At the PBEsol+U level, tetragonal CdZn<sub>3</sub>Se<sub>4</sub> (P-4m2) (+1.5% equibiaxial strain in (110)) shows a mean atomic volume of 23.7 A^3/atom.
At the SevenNet-0 (machine-learned potential) level, tetragonal BeLiVO<sub>4</sub> (I-4) (+2.25% equibiaxial strain in (100)) shows an E<sub>strain</sub> of 3.427 meV per atom and an average in-plane stress (tensile positive) of 2.084 GPa.
According to HSE06, HfTi2Ag3 (P4/mmm) (on the lattice of HfTi2Zn3) has a magnetic moment per atom of 0.55 μB per atom.
At the r2SCAN level, LaCuGaAl2 (Imm2) shows a mean atomic volume of 19.4 A^3/atom.